{"compound": "Ge1 N4 Pb1 Si1", "space_group": "Imma, #74", "method": "r²SCAN", "theoretical density [g/cm³]": 7.819, "mean nearest-neighbour distance [Å]": 1.902, "lattice constant a [Å]": 6.034, "b [Å]": 6.049, "unit-cell parameter c [Å]": 8.471, "Pb-site bond length averaged over the 6 nearest neighbours [Å]": 2.212}
{"compound": "Bi1 Ge1 Se3", "space_group": "P-31m, #162", "method": "r²SCAN+D3(BJ)", "theoretical density [g/cm³]": 6.153, "mean nearest-neighbour distance [Å]": 2.490, "lattice constant a [Å]": 6.864, "unit-cell parameter c [Å]": 6.859, "mean nearest-neighbour distance of Se [Å]": 2.369}
{"compound": "Se1 Te1 V1", "space_group": "P3m1, #156", "method": "r²SCAN+rVV10", "theoretical density [g/cm³]": 6.100, "mean nearest-neighbour distance [Å]": 2.568, "lattice constant a [Å]": 3.551, "unit-cell parameter c [Å]": 6.421, "V-site bond length averaged over the 6 nearest neighbours [Å]": 2.612}
{"compound": "Mo1 P1", "space_group": "Fm-3m, #225", "method": "r²SCAN", "theoretical density [g/cm³]": 6.997, "mean nearest-neighbour distance [Å]": 2.470, "lattice constant a [Å]": 4.939, "shortest interatomic distance involving Mo [Å]": 2.470, "experimental value": "Mo1 P1 (P-6m2): density 7.5 g/cm³"}
{"compound": "LuDyO4", "space_group": "Cm", "method": "GGA-PBEsol", "theoretical density [g/cm³]": 9.013, "mean nearest-neighbour distance [Å]": 1.965, "lattice constant a [Å]": 6.752, "b [Å]": 3.630, "unit-cell parameter c [Å]": 6.067, "β (conventional cell) [degrees]": 95.81}
{"compound": "Cu2 Se4 Si1 Sr1", "space_group": "I-42m, #121", "method": "r²SCAN", "theoretical density [g/cm³]": 5.056, "mean nearest-neighbour distance [Å]": 2.434, "lattice constant a [Å]": 6.560, "unit-cell parameter c [Å]": 8.527, "Sr-site bond length averaged over the 4 nearest neighbours [Å]": 3.099}
{"compound": "Cu1 Lu1 S2", "space_group": "P-42_1m, #113", "method": "r²SCAN", "theoretical density [g/cm³]": 6.489, "mean nearest-neighbour distance [Å]": 2.472, "lattice constant a [Å]": 6.161, "unit-cell parameter c [Å]": 4.080, "Lu-site bond length averaged over the 6 nearest neighbours [Å]": 2.661}
{"compound": "KAlO2", "space_group": "C2", "method": "GGA-PBEsol", "theoretical density [g/cm³]": 2.132, "mean nearest-neighbour distance [Å]": 1.995, "lattice constant a [Å]": 11.32, "b [Å]": 5.937, "unit-cell parameter c [Å]": 4.963, "β (conventional cell) [degrees]": 113.7}
{"compound": "Ir1 Mg1 Ru1 Ti1", "space_group": "F-43m, #216", "method": "r²SCAN", "theoretical density [g/cm³]": 10.43, "mean nearest-neighbour distance [Å]": 2.664, "lattice constant a [Å]": 6.152, "Ti-site bond length averaged over the 8 nearest neighbours [Å]": 2.664}
{"compound": "ordered Ba0.5Sr0.5O", "space_group": "Pmma, #51", "system": "1:1 superlattice", "method": "r²SCAN", "theoretical density [g/cm³]": 5.652, "mean nearest-neighbour distance [Å]": 2.664, "lattice constant a [Å]": 6.435, "b [Å]": 3.682, "unit-cell parameter c [Å]": 6.373, "average distance between Ba and its 6 nearest neighbours [Å]": 2.665}
{"compound": "Ru1 Si1", "space_group": "P4/nmm, #129", "method": "r²SCAN", "theoretical density [g/cm³]": 8.131, "mean nearest-neighbour distance [Å]": 2.399, "lattice constant a [Å]": 3.087, "unit-cell parameter c [Å]": 5.536, "Ru-site bond length averaged over the 6 nearest neighbours [Å]": 2.512, "experimental value": "Ru1 Si1 (cubic): density 8.246 g/cm³"}
{"compound": "Ag2 Ge1 S4 Sr1", "space_group": "I222, #23", "method": "r²SCAN", "theoretical density [g/cm³]": 4.627, "mean nearest-neighbour distance [Å]": 2.407, "lattice constant a [Å]": 6.801, "b [Å]": 6.929, "unit-cell parameter c [Å]": 7.681, "Sr-site bond length averaged over the 8 nearest neighbours [Å]": 3.220, "experimental value": "Ag2 Ge1 S4 Sr1 (tetragonal, I-42m): density 4.688 g/cm³ (calculated from X-ray cell)"}
{"compound": "Al1 Au1 Cd1 S3", "space_group": "Cm, #8", "method": "HSE", "theoretical density [g/cm³]": 5.291, "mean nearest-neighbour distance [Å]": 2.320, "lattice constant a [Å]": 13.25, "b [Å]": 3.938, "unit-cell parameter c [Å]": 5.766, "β (conventional cell) [degrees]": 115.5}
{"compound": "Ga2 P1 Ti3 Zr3", "space_group": "P-62m, #189", "method": "r²SCAN", "theoretical density [g/cm³]": 6.088, "mean nearest-neighbour distance [Å]": 2.667, "lattice constant a [Å]": 7.120, "unit-cell parameter c [Å]": 3.652, "Ga-site bond length averaged over the 9 nearest neighbours [Å]": 2.817}
{"compound": "Cu3 Sb1", "space_group": "P6_3/mmc, #194", "method": "r²SCAN", "theoretical density [g/cm³]": 8.898, "mean nearest-neighbour distance [Å]": 2.608, "lattice constant a [Å]": 5.641, "unit-cell parameter c [Å]": 4.231, "Sb-site bond length averaged over the 12 nearest neighbours [Å]": 2.795}
{"compound": "Ca1 H1 Mg1 P1", "space_group": "R-3m, #166", "method": "r²SCAN", "theoretical density [g/cm³]": 2.158, "mean nearest-neighbour distance [Å]": 2.262, "lattice constant a [Å]": 4.196, "unit-cell parameter c [Å]": 29.18, "mean first-shell distance at the Mg site [Å]": 1.894}